DFT results

tetragonal Rb2ClI(110) surface (P4/mmm, tetragonal), 5.8 Å thin film by GGA-PBEsol -> surface energy 0.1 J/m²
Sb4SeTe5 (C2/m), (010) surface, 6.3 Å film by WC (remark: doubtful: it includes the strain energy of another functional's geometry) -> surface energy 0.5 J/m²
monoclinic Hg3Cd2ZnS3Te3(010) surface (Cm, monoclinic), 19.5 Å thin film by GGA-PBEsol -> surface energy 0.2 J/m²
trigonal Cd2PI(11-20) surface (P3m1, trigonal), 6.5 Å thin film by GGA-PBE (remark: doubtful: it includes the strain energy of another functional's geometry) -> surface energy 0.3 J/m²
monoclinic AlGa2In2As5(010) surface (Cm, monoclinic), 6.2 Å thin film by PET-OMat-S (machine-learned potential) -> surface energy 0.5 J/m²
rhombohedral MoTiC2(11-20) surface (R-3m, rhombohedral), 6.1 Å thin film by LDA (remark: doubtful: it includes the strain energy of another functional's geometry) -> surface energy 3.4 J/m²
orthorhombic SnSSe(110) surface (Imma, orthorhombic), 10.6 Å thin film by GGA-PBE (remark: doubtful: it includes the strain energy of another functional's geometry) -> surface energy 0.2 J/m²
tetragonal RhLaSi3(100) surface (I4mm, tetragonal), 6.4 Å thin film by SevenNet-0 (machine-learned potential) -> surface energy 1.0 J/m²
monoclinic NbTaO5(010) surface (Cm, monoclinic), 3.9 Å thin film by GGA-PBE -> surface energy 0.5 J/m²
orthorhombic MoTa2(001) surface (Fmmm, orthorhombic), 13.6 Å thin film by EAM (force field) -> surface energy 2.1 J/m²
orthorhombic ZnSb (Pbca), (010) surface, 3.8 Å film by WC (remark: doubtful: it includes the strain energy of another functional's geometry) -> surface energy 0.5 J/m²
rock-salt calcium monoselenide(001) surface (Fm-3m, cubic), 14.9 Å thin film by GGA-PBE -> surface energy 0.4 J/m²
cubic Ti (titanium) (Fm-3m, cubic), (110) surface plane, 14.3 Å thin film by MACE-MPA-0 (machine-learned potential) -> surface energy 1.9 J/m²; vs measured: Ti (phase not stated): mean surface energy = 1.69 J/m² (solid-vapor, at the melting point)
trigonal barium silicide(11-20) surface, 6.1 Å thin film by GGA-PBEsol -> surface energy 0.7 J/m²
Ru (elemental ruthenium), (10-10) surface plane, 18.8 Å thin film by LDA (VWN) (remark: doubtful: it includes the strain energy of another functional's geometry) -> surface energy 3.6 J/m²
cubic Fe (elemental iron) (Fm-3m, cubic), (001) surface plane, 10.2 Å thin film by GGA-PBE (remark: doubtful: it includes the strain energy of another functional's geometry) -> surface energy 2.0 J/m²; vs measured: Fe (bcc, Im-3m): mean surface energy = 2.1 J/m²